| crystal | symmetry | functional | shear modulus [GPa] | Young's modulus [GPa] |
|---|---|---|---|---|
| B34O9S28 | P1 | r2SCAN+rVV10 | 33 | 81 |